[r2SCAN+D3(BJ)] SnVHf₂S₈ (space group P2/m, No. 10), two-dimensional structure, 1 layer thick: maximum atom-resolved spin moment = 1.079 Bohr magnetons
[PBEsol] Ga₃PdPt₂Mg₃ (space group P-62m, No. 189): lowest optical-branch frequency at the BZ center (negative for an imaginary mode) = 70.61 1/cm
[PBEsol] LiCuIn2Se4 (space group I-42m), Sn substituting for In, 1 in 8: substitution energy = 0.91 eV
[HSE06] Na2CdSnO4 (space group P2/m), Cl substituting for O (next to 1 Cd, 3 Na and 2 Sn), 1 in 16: calculated width of the largest electronic gap close to EF = 2.373 eV, calculated gap between the highest occupied and lowest unoccupied levels = 0.000 eV
[r2SCAN] CsCl-type InRh (space group Pm-3m, No. 221), Bi atom occupying an In lattice site, sublattice concentration 1/16: substitution energy = 2.10 eV
[HSE06] Hg₂SeTe (space group Pmn2₁, No. 31), (100)-oriented surface, 6.7-Å-thick slab: conduction band minimum below the vacuum level = 4.16 eV
[PBEsol] hexagonal LiO (remark: doubtful): directionally averaged hole effective mass (harmonic mean) = 2.744 m_0
[PBEsol] GaZn₃Sr₄ (space group Pmm2, No. 25), neutral native Ga interstitial, 32-atom simulation cell: density of states within about 0.4 eV of the Fermi energy = 0.800 states/eV per atom
[PBEsol] CaHf2Ni9 (space group R-3m), neutral Hf vacancy, 36-atom cell, from the pure elements: energy of formation = 3.21 eV
[PET-OMat-S (machine-learned potential)] IrPt2B2 (space group C2/m), (001) surface, 10.8 Å film: γ_surf = 1.43 J m⁻²
[PBEsol+SOC] Rh₃Cr (space group Pm-3m, No. 221), (111)-oriented surface, 4.3-Å-thick slab (remark: doubtful: it includes the strain energy of another functional's geometry): γ_surf = 2.49 J m⁻²
[r2SCAN] Sn₂CuCo (space group P-3m1, No. 164), (10-10)-oriented surface, 10.3-Å-thick slab: density of states within about 0.2 eV of the Fermi energy = 0.700 states/eV per atom
[HISS] ZnPt₅Rh₄ (space group P4/mmm, No. 123), (101)-oriented surface, 8.1-Å-thick slab: workfunction = 4.72 eV
[vdW-DF-cx] Cu₂Ag₅ (space group I4/mmm, No. 139), neutral native Ag interstitial, 35-atom supercell, Ag-rich conditions (remark: doubtful: it includes the strain energy of another functional's geometry): energy of formation = 2.39 eV
[HSE06] ScLaP₂ (space group R-3m, No. 166), (10-10)-oriented surface, 11.5-Å-thick slab: density of states within about 0.2 eV of the Fermi energy = 0.375 states/eV per atom
[HSE06] A15 SnTa₃, Ge atom occupying a Sn lattice site, sublattice concentration 1/8: density of states within about 0.4 eV of the Fermi energy = 0.747 states/eV per atom